First-principles data

## K$_2$PdF$_4$ (potassium palladium fluoride) (I4/mmm), (001) slab, film 19.2 angstroms in thickness
GGA-PBEsol results
remark: doubtful
surface energy: 0.2 J/m2

## SnSiO4 (Cmmm), (010) surface, 6.5 Å film
PBE0@PBE results
calculated band gap: 3.9 eV